DFT results

Q: What does r2SCAN+rVV10 give for the removal of one surface atom as Ti(g) on rearranged bare-surface C54-TiSi2(001) with 15.3 O atoms per nm² adsorbed (1.57 nm² slab cell) (remark: not checked against measurements; a rebuilt layer, which a real surface needn't reach; an upper bound)?
A: The energy cost of removal at the easiest site found, with any ligands abstracted from the surface is 6.94 eV.

Q: What does B3LYP-D4/C-PCM with no outer waters give for Cu(C6H5N3)2(H2O)⁺ (aq) (T-shaped, singlet, ligand bound by 2 ring N, protonated at ring N ×2; ligand, in any protonation state: benzotriazole)?
A: The shortest bond length from Cu to the ligand's ring N is 1.915 Å, the longest bond length from Cu to the ligand's ring N is 1.924 Å and the Cu–OH2 bond length is 2.359 Å.

Task: estimate the harmonic transition-state theory on rev-vdW-DF2 result for the reaction NiCp(NO)* → Ni(NO)* + (Cp)* on Si-terminated NiSi2(111) precovered with 5.2 CH3 per nm² (slab cell with a surface area of 1.15 nm²) (remark: this method missed its lab check on clean surfaces' barriers; may be too fast, as any rise to the separated fragments isn't counted).
Answer: log₁₀ of the forward rate constant k_f (s⁻¹) at 200 °C 1.5, log₁₀ of the forward rate constant k_f (s⁻¹) at 300 °C 3.6, log₁₀ of the forward rate constant k_f (s⁻¹) at 400 °C 5.1 and log10(reaction probability per collision from the gas) at 300 °C, site blocking by the layer ignored -5.6

Task: estimate the PBEsol on r2SCAN geometries result for vacancy-assisted platinum migration in titanium aluminum nitride (Ti2AlN) (P6_3/mmc, No. 194) (on the Al sublattice, in a pair with one Al vacancy) (remark: not checked against measurements; activation energies built on it missed their lab check).
Answer: E_m in the (001) plane 0.84 eV and highest transition-state energy among the impurity hops, referenced to the ground-state impurity–vacancy complex 0.79 eV

Task: estimate the rev-vdW-DF2//r2SCAN+rVV10 result for 4H-SiC(0001) with a full H monolayer on the surface Si atoms, after 9.2 nm⁻² of the H have been replaced by Br (0.98 nm² slab cell) (remark: a rebuilt layer, which a real surface needn't reach; on the hexagonally stacked one of this polytype's two terraces; r2SCAN+rVV10 missed its lab check on level shifts).
Answer: vacuum level offset between the modified and unmodified surfaces (modified minus unmodified), referenced to the bulk-like region of the slab 0.24 eV

Q: What does r²SCAN give for an O atom (bonded to 2 In and 2 Zn; 2.26 Å from the defect) at an O vacancy (charge +2; the missing O was bonded to 3 In and 1 Zn; nearest metals In at 2.0 Å, Zn at 2.2 Å, In at 2.2 Å, In at 2.9 Å and Zn at 3.1 Å) in amorphous In-Ga-Zn oxide (In:Ga:Zn = 10:1:1) (remark: such values missed their lab check; a learned potential made the glass; includes a lasting rearrangement of the glass)?
A: The ¹⁷O C_Q is 1.45 MHz and the asymmetry parameter η of the electric field gradient tensor is 0.63.

Q: What does DD-RSH-CAM give for a scandium-for-silicon substitution (Sc_{Si}) in zinc-blende GeSi (remark: not converged with the cell's size; less sure for a partly filled d or f shell; a lower state may be missing; a charge may not be stable; this method missed its lab check)?
A: The (+1/0) charge transition level above the VBM is 0.02 eV and the (+1/0) charge transition level below the CBM is 0.99 eV.

Q: What does r²SCAN give for copper on the aluminum sublattice at the Al-core 30° Shockley partial dislocation in aluminium arsenide (AlAs) (F-43m, No. 216) (Burgers vector 1/6⟨112⟩, line along ⟨110⟩, glide plane (111), core structure: glide set, with its core atoms paired along the line, one defect per 16.1 Å of line) (remark: this method missed its lab check in Si)?
A: The E_b to the dislocation (E_b > 0 attractive), E_F at midgap, q_core = 0, q_bulk = -1 is 1.42 eV, the E_b to the dislocation (q = +1, E_b > 0 attractive) is 2.56 eV and the E_b to the dislocation (q = 0, E_b > 0 attractive) is 1.91 eV.

Q: What does ωB97M-V/SMD//B3LYP-D4 give for aqueous-phase Si–H bond scission by H2O with NH3 assistance in the Si model cluster Si(SiH3)(OH)2-H (3 added explicit waters, c(etchant) = 1 mol/L, along the associative path) (remark: this method missed its lab check)?
A: The Gibbs free energy of association of the separated reactants into the reactant complex at 25 °C is 16.6 kJ mol⁻¹, the Gibbs energy of activation for TS1 measured from the separated reactants (Si-O formation and H transfer, 25 °C) is 48.7 kJ mol⁻¹, the ΔG of the adduct intermediate with respect to the separate reactants at 25 °C is 41.3 kJ mol⁻¹, the ΔG(TS2, Si–H cleavage + H transfer) vs. separated reactants at 25 °C is 69.2 kJ mol⁻¹ and the G(product complex) − G(separated reactants) at 25 °C is -70.7 kJ mol⁻¹.

Q: What does harmonic transition-state theory on r2SCAN+rVV10//rev-vdW-DF2 give for the reaction N2H4* → NH2NH* + H* on Rh(111) precovered with 1.3 hfac per nm² (1.57 nm² cell, hfac: hexafluoroacetylacetonate) (remark: the same calculation in rev-vdW-DF2 missed its lab check on clean surfaces' barriers; the slab's lower magnetic state isn't used)?
A: The log₁₀ of the forward rate constant k_f (s⁻¹) at 200 °C is 3.2, the log₁₀ of the forward rate constant k_f (s⁻¹) at 300 °C is 5.0, the log₁₀ of the forward rate constant k_f (s⁻¹) at 400 °C is 6.3 and the base-10 logarithm of the per-site reverse rate constant in s⁻¹ at 300 °C and unit coverages is 2.3.

Q: What does PBEsol on HSE06 geometries give for the vacancy-tungsten pair (V_{Hf}–W_{Hf}) in hafnium zirconate (HfZrO4) (Pc, No. 7) (polar orthorhombic phase, Hf and Zr in alternate (001) planes, charge -3, spin 1/2, about C1 symmetry, nucleus: Zr with 7 O at 2.04 to 2.27 Å, 3.49 Å from the atom with the most spin) (remark: hardly checked against measurements for such a metal; the isotropic part is numerically unsure by about 3 MHz; the isotropic part lacks core polarization)?
A: The ⁹¹Zr Fermi contact term A_iso is -7.22 MHz.

Task: estimate the B2GP-PLYP-D3(BJ)//ωB97X-D3(BJ) result for the gas-phase dissociative electron attachment e⁻ + NbF4(OtBu) → NbF4⁻ + OtBu (remark: not checked against measurements).
Answer: thermodynamic threshold energy at 0 K 2.71 eV

Q: What does r²SCAN give for cleavage on the (111) plane of MgAl2O4 (Fd-3m) (spinel structure, cut between atomic planes 0.58 Å apart, with Mg outermost on one side and Al on the other) (remark: not checked against measurements; may depend on the slab's thickness)?
A: The sum of the unrelaxed surface energies of the two cleavage faces (γ_1 + γ_2) is 6.99 J/m2 and the unrelaxed cleavage energy per broken bond is 2.46 eV.

Task: estimate the harmonic transition-state theory on rev-vdW-DF2 result for the reaction Si2Cl6* → 2 SiCl3* on Si-terminated tetragonal MoSi2(112) precovered with 16.9 Si per nm² (slab cell with a surface area of 1.24 nm²) (remark: this method missed its lab check on clean surfaces' barriers; the layer has a lower arrangement that the search missed; the surface itself rearranges; counts from the reactant's rearranged layer; a lower path, on which other bonds change too, may exist; DFT didn't follow the whole path; may be too fast, as any rise to the separated fragments isn't counted).
Answer: log10 of the reactive sticking coefficient at 300 °C -5.2

Task: estimate the optB88-vdW//rev-vdW-DF2 result for the decomposition of chemisorbed or physisorbed AlH(CH3)Cl to surface-bound AlH(CH3) and Cl on Al/Ru-terminated RuAl(110) (remark: the same calculation in rev-vdW-DF2 missed its lab check).
Answer: E_a from the adsorbed reactant 0.11 eV and saddle-point energy with respect to the gaseous reactant -2.71 eV

Q: What does r2SCAN+rVV10 give for a surface Ta atom (bonded to 4 N, and to Se of the adsorbate; 0.6 Å below the adsorbate-free surface's top heavy atom) beside reacted H2Se (split into HSe (on Ta) and H (on N)) on bare cubic TaN(100), distorted (coverage 0.65 per nm²) (remark: the thin slab distorts; the surface is metastable, as it has a lower form; other products may be lower)?
A: The distance from Ta to its nearest bonded N neighbour is 2.21 Å, the maximum bond distance r_max(Ta–N) is 2.29 Å and the surface–adsorbate Ta–Se bond length is 2.96 Å.

Task: estimate the HSE result for an interstitial N2 in amorphous InGaZnO_x (In:Ga:Zn = 1:1:4) (adjacent to a void, where the 0 charge state is an intact N2 molecule with one N coordinated to no cation and the other to Zn at 2.46 Å, E_F at the conduction band edge, with respect to gaseous N2) (remark: a learned potential made the glass; not checked against measurements; without dispersion; one site in one model; includes a lasting rearrangement of the glass).
Answer: formation energy of the defect in the 0 charge state 1.50 eV

Task: estimate the HISS result for a rhenium-for-aluminum substitution (Re_{Al}) in alpha-aluminum(III) oxide (spin-polarized, total moment 1 μB at charge state -1 and 0 μB at charge state -2).
Answer: mass-weighted lattice relaxation ΔQ between the -1 and -2 charge states 1.63 amu^½ Å and largest atomic displacement between the -1 and -2 charge states 0.12 Å

Task: estimate the PW6B95-D3(BJ)//ωB97X-D3(BJ) result for the gas-phase ligand exchange CoCp2 + Al(CH3)3 → Co(CH3)Cp + Al(CH3)2Cp (remark: not checked against measurements).
Answer: transition-state enthalpy at 298 K relative to the separated reactants, quartet path, step 1 of 2 15.7 kJ mol⁻¹

Task: estimate the RPBE on r2SCAN+rVV10 geometries result for a polar o-phase (Pca21) Hf0.5Zr0.5O2 (111) layer between two grounded Ir (111) contacts (6 cation planes thick, ordered alloy, fcc Ir strained to fit the film, abrupt single-domain model, polarization counted from cubic fluorite, with 1/2 O removed and 1/2 N added for each outermost cation at its top interface, polarized toward the top interface) (remark: not checked against measurements; includes any change in the interface's reconstruction).
Answer: energy change from the stoichiometric interface (relative to O2 and N2 at 0 K, uncorrected) 2.62 eV per O replaced

Q: What does transition-state theory on ωB97M-V//r2SCAN+rVV10 give for the reaction O-InMe(dmp)* + H2O → O-In(OH)(dmp)* + CH4 (co-reactant's ligand exchange; following O-H* + InMe2(dmp) → O-InMe(dmp)* + CH4; the grafted In is bonded to one O and one OH of the surface; dmp = 3-dimethylaminopropyl) on hydroxylated wurtzite ZnO(0001), with 5.6 bridging OH per nm² (1.08 nm² cell) (remark: r2SCAN+rVV10 missed its lab check on barriers; a higher saddle may lie on the way; other bonds change too; the polar slab has an unscreened field; the reference surface relaxed to a lower form)?
A: The log rate (base 10, s⁻¹ per free site) with the gas at 1 Torr as the initial state, at 200 °C is -4.9, the log rate (base 10, s⁻¹ per free site) with the gas at 1 Torr as the initial state, at 300 °C is -3.7, the log rate (base 10, s⁻¹ per free site) with the gas at 1 Torr as the initial state, at 400 °C is -2.8, the log k (base 10, s⁻¹) referenced to the adsorbed state, T = 100 °C is -7.5, the log k (base 10, s⁻¹) referenced to the adsorbed state, T = 200 °C is -3.0 and the log k (base 10, s⁻¹) referenced to the adsorbed state, T = 300 °C is -0.1.

Q: What does DD-PBE0 on HSE06 geometries give for the nitrogen-nitrogen pair (N_{O}–N_{O}) in hexagonal lanthanum sesquioxide (charge +3, spin 1/2, on the O site with 4 La at a mean 2.39 Å and the O site with 4 La at a mean 2.39 Å, about Ci symmetry, nucleus: La with 6 O at 2.34 to 2.64 Å and 1 N at 2.99 Å, 2.99 Å from the atom with the most spin, mean of 2 alike)?
A: The Voronoi spin population of the atom is 0.000 electrons.

Task: estimate the PBEsol ΔSCF on r2SCAN+rVV10 geometries result for a surface Ga atom (bonded to 3 O, and to O of the adsorbate; 0.2 Å below the adsorbate-free surface's top heavy atom) beside reacted MoO2Cl2 (split into ClMoO2 (on Ga and O) and Cl (on Ga)) on bare β-Ga2O3(010) (coverage 0.73 per nm²) (remark: its lab check passed, but had no case like this; the surface is metastable, as it has a lower form; its calibration, in a metal, may not carry over; other products may be lower).
Answer: binding energy E_b of the gallium 2p3/2 level with respect to the vacuum level of the surface without adsorbates (calibrated to one measured line) 1122.80 eV

Task: estimate the PBE0-D3(BJ)/SMD//B3LYP-D4 result for the aqueous cleavage of the Hf-O bond of Hf(OH)F2-OHf(OH)3 (a cluster model of HfO2) by HF with H3O⁺ (3 further explicit waters, etchant at 1 mol/L, its parts already together, a path on which the metal first binds the new group) (remark: this method missed its lab check; the change with temperature is unreliable; the metal has fewer neighbors than in many solids, so may react far more easily than its film; the metal may hold too few waters; ωB97M-V's barriers on metals are below measured ones; forms with a further bridge, which can be much lower, were left out).
Answer: log10 k (Eyring, per bond, k in s⁻¹, 80 °C, 1 M preassociated etchant) 3.5